BNaO3Sr [P2_1/c, no. 14], (010) face, Na-terminated, with O beneath; DFT-r2SCAN; filled surface states above valence top 0.36 eV; tensile surface stress averaged over directions 0.4 N/m
ordered Hf0.5Zr0.5O2 [P-1, no. 2], (1-11) face, O-terminated, with O and O beneath; DFT-r2SCAN; filled surface states above valence top 0.29 eV; tensile surface stress averaged over directions 3.2 N/m